formula & space group & functional & remark & ΔE_mix vs. Pm-3m SrTiO3 and Pm-3m CaTiO3 [meV/atom] \\
\hline
SrCaTi2O6 & No. 225 & PBEsol & doubtful: the cell and its end members may not have kept one structure & 2.327 \\